Simulation summary

| Compound | Space group | Case | Functional | Remark | Result |
|---|---|---|---|---|---|
| perovskite-type BaZrO3 co-doped on the Zr sublattice with 1 Y and 1 Ta per 8 formula units | - | stress-free P4/m cell, most stable atomic arrangement found | DD-PBE0 on r2SCAN+rVV10 geometries | not checked against measurements | calculated Eg 4.75 eV |
| gas-phase dissociation WOCl4(thf)⁺ → WCl4(thf) + O⁺ | - | thf: tetrahydrofuran | ωB97M-V//ωB97X-D3(BJ) | not checked against measurements | energy of dissociation at 0 K 9.87 eV |
| amorphous oxide of Ga and Zn in the atomic ratio 1:1 | - | O atom (bonded to 3 Ga; 2.37 Å from the defect) at an O vacancy holding one H (charge -1; as H on metal; the missing O was bonded to 2 Ga and 1 Zn; nearest metals Ga at 1.4 Å, Ga at 2.0 Å, Zn at 2.0 Å, Ga at 3.3 Å and Ga at 3.5 Å) | r²SCAN | such values missed their lab check; a learned potential made the glass; metals trap two of the electrons; includes a lasting rearrangement of the glass | ¹⁷O QCC (C_Q) 5.75 MHz; ηQ 0.46 |
| SiH2Cl2 adsorbed on Si-terminated C54-TiSi2(111) precovered with 3.9 (Cp) per nm² | - | slab cell with a surface area of 1.82 nm² | r2SCAN+rVV10//rev-vdW-DF2 | the same calculation in rev-vdW-DF2 missed its lab check on clean surfaces; an adsorbed state may be short-lived; the layer has a lower arrangement that the search missed; the clean surface's cell may differ in width; it binds differently on the clean surface | coverage-induced change in adsorption energy from the clean surface (positive if weaker) 0.10 eV |
| aqueous-phase conversion of [Mn(C6H5O2)(H2O)4]⁺ to [Mn(C6H4O2)(H2O)4] with release of H⁺ | - | ligand, in any protonation state: catecholate | r2SCAN-D4/SMD//B3LYP-D4 with no outer waters and a literature proton hydration energy | the same calculation in ωB97M-V/SMD missed its lab check; the method's mean absolute error on like measurements is 4.0 log units | pK_a at 25 °C 7.8 |
| Ba-doped rock-salt SrO (8 Ba replacing Sr in 16 formula units) | - | single stress-free SQS, space group P1, pseudocubic axes a ≤ b ≤ c, single-domain response at 0 K and constant strain | r2SCAN+rVV10 with PBEsol's Born charges and ε∞ | this method missed its lab check | smallest principal component of the static permittivity tensor 33.4; middle eigenvalue of ε_static 37.5; largest principal component of the total (electronic + ionic) static dielectric tensor 42.6 |
| lone C ad-atom on Au(100) | - | - | r2SCAN+rVV10 | - | nearest-neighbour distance to Au at the saddle point for the most facile hop 1.98 Å; height above the topmost atom of the clean surface at the saddle point of the lowest-barrier hop -0.22 Å; QTAIM (Bader) charge at the saddle point of the lowest-barrier hop -0.36 e; magnitude of the adatom's Hirshfeld magnetic moment (spin only) at the easiest hop's transition state 0.00 Bohr magnetons |
| InP (F-43m) with Hg on 3.12% of the In sites (6.1×10²⁰ cm⁻³) | - | periodic array of neutral dopants, at the undoped r2SCAN+rVV10 lattice, no spin-orbit coupling | HSE06 on r2SCAN geometries | not checked against measurements | number of free holes per dopant atom 1; calculated host bandgap before doping 1.393 eV |
| single Mn impurity in porous organosilicate glass (SiCOH) with methyl groups numbering two-thirds of the Si atoms | - | defect charge 0, energetically preferred site of each cell, arithmetic mean over cells | r²SCAN | the glass is a bond-switching model | QTAIM charge of Mn 1.20 e; total magnetization 5 Bohr magnetons |
| amorphous In-Ga oxide (In:Ga = 1:2) | - | O atom (bonded to 1 In and 2 Ga; 3.42 Å from the defect) at interstitial H (charge -1; as a hydroxyl; nearest metals Ga at 2.4 Å, In at 2.8 Å, Ga at 2.9 Å, Ga at 3.1 Å and Ga at 3.4 Å) | r²SCAN | such values missed their lab check; a learned potential made the glass; metals trap two of the electrons, and in HSE06 such forms are almost never as stable as charge +1 | ¹⁷O QCC (C_Q) 5.75 MHz; ηQ 0.43 |
| amorphous oxide of In and Ga in the atomic ratio 1:5 | - | O atom (bonded to 2 In and 1 Ga; 3.61 Å from the defect) at interstitial H (charge +1; as a hydroxyl; nearest metals Ga at 2.3 Å, Ga at 2.5 Å, Ga at 2.6 Å, Ga at 3.0 Å and Ga at 3.2 Å) | HSE06 on r2SCAN geometries | such values missed their lab check; a learned potential made the glass; the sign means little, as η is near 1 | ¹⁷O QCC (C_Q) 5.23 MHz |
| monoclinic ZrO2 | P21/c | Tc on Zr's site, net spin 2 μB at charge -3 and 1 μB at charge -4, in a metastable form at charge -4 | DD-r2SCAN | one charge is never the lowest (negative U); the spin is unsure; the host also self-traps holes; such values missed their lab check | photon energy of vertical emission on hole capture at charge -4, if radiative 4.41 eV |